Simulation summary

Crystal	Symmetry	System	Method	Remark	Result
In₈P₃As₅	Pm	Pm chemical order, 46% hetero-pairs	GFN1-xTB (tight binding)	without LO-TO splitting	highest zone-center phonon frequency 337 cm⁻¹
TaSbO5	I4mm	-	DFT-LDA	-	calculated smallest direct gap 1.702 eV
Y₂GeSiO₇	Cm	-	DFT-LDA	-	mean electron effective mass 0.47 electron masses
HZO	P4̄m2	3 GPa	PET-OMat-S (machine-learned potential)	-	volume 11.2 Å³ per atom
strontium iron hafnium oxide (SrFe₂HfO₆)	R32	-	PET-OMat-S (machine-learned potential)	not the ground state	volume 11.8 Å³ per atom
CoAl4	C2/m	at 10 GPa	WC	-	density of states within about 0.2 eV of the Fermi level 0.394 states/eV per atom
nickel monoaluminide	R3̄m	biaxial ε∥ = +0.8%, (0001) plane	DFT-LDA	-	density of states within about 0.2 eV of the Fermi level 0.372 states/eV per atom; mean Fermi velocity 6.655 10⁵ m/s; energy relative to the unstrained cell 1.476 meV/atom; mean in-plane stress, positive in tension 2.524 GPa
Al4P3As	Amm2	-	GLLB-SC	-	hole mass (harmonic mean over directions) 0.354 m_e
BaSrHf2O6	P4/nbm	-	MACE-MPA-0 (machine-learned potential)	-	highest zone-centre vibration of the computed cell 777.6 cm⁻¹; energy relative to the I-42m order -0.386 meV/atom
niobium molybdenum vanadium oxide (Nb₂MoVO₈)	Pm	-	BLYP	-	density of states within about 0.4 eV of the Fermi level 0.522 states/eV per atom; spin polarisation near the Fermi level 18.87 %; largest spin moment on one atom 1.132 μB
yttrium aluminum oxide (YAl₃O₆)	R3	-3.6% [0001] uniaxial strain	DFT-LDA	-	volume 9.1 Å³ per atom
intermetallic CuGaAl	Fmmm	-	DFT-LDA	without LO-TO splitting	highest zone-center phonon frequency 305 cm⁻¹
ruthenium nickel silicide (RuNiSi₄)	P4/mmm	-	DFT (PBEsol)	-	formation energy -0.43 eV per atom
SnSi₂O₆	C222	-	PBE0	-	calculated smallest direct gap 5.899 eV
Be2Hf2AlSb	P-6m2	+0.8% biaxial strain in the (0001) plane	PET-OMAD-S (machine-learned potential)	-	energy relative to the unstrained cell 0.718 meV/atom; mean in-plane stress, positive in tension 0.540 GPa
Pd₃Li₂TeO₈	R3̄m	-	DFT (PBE)	-	density of states within about 0.4 eV of the Fermi level 0.467 states/eV per atom
C54 Al₂Ru	-	-1% [100] uniaxial strain	PET-MAD-S 1.6 (machine-learned potential)	-	energy relative to the unstrained cell 1.369 meV/atom; uniaxial stress, positive in tension -3.227 GPa
TiZrSe₂Te₂	P2/m	biaxial ε∥ = -0.8%, (001) plane	PBE+D3(BJ)	-	longest distance from Se to its first shell of neighbours 2.661 Å; strain normal to the (001) plane 0.358 %
CuAlTe2	P3m1	-0.5% biaxial strain in the (0001) plane	DFT (PBEsol)	-	volume 26.9 Å³ per atom
cesium chromium trichloride	P6₃/mmc	at the lattice parameters of CsCuCl₃	hybrid DFT (HSE06)	-	net magnetic moment 0.80 μB per atom
Ga4AlPAs4	Cm	+0.75% biaxial strain in the (001) plane	DFT (PBEsol)	-	volume 22.4 Å³ per atom
yttrium indium nitride (Y₄InN₅)	R3̄m	-	DFT (PBEsol)	-	calculated smallest direct gap 1.103 eV
hafnium titanium molybdenum nitride (Hf₃Ti₂MoN₆)	Pm	-	DFT (r2SCAN)	-	lattice constant a 5.449 Å; lattice constant b 3.117 Å; lattice constant c 7.543 Å; density 10.52 g/cm³; mean distance to the nearest neighbour 2.142 Å; β of the conventional cell 90.04 °
strontium titanium tin oxide (Sr₃Ti₂SnO₉)	P4/mmm	-1.2% [100] uniaxial strain	rigid-ion Morse (force field)	-	energy relative to the unstrained cell 1.186 meV/atom; uniaxial stress, positive in tension -2.555 GPa